DFT results

Crystal & Symmetry & System & Functional & Ir IS vs. Ir metal [mm/s] \\
\hline
pyrochlore Pr$_2$Ir$_2$O$_7$ & - & 193Ir Mössbauer spectrum & r2SCAN & -1.29 \\
RhIrGe4 & C2/c & 193Ir Mössbauer spectrum & r2SCAN & 0.37 \\
RhIrPt$_6$ & C2/m & 193Ir Mössbauer spectrum & r2SCAN & -0.71 \\
KNiIrBr$_6$ & P312 & 193Ir Mössbauer spectrum & r²SCAN+rVV10 & -1.92 \\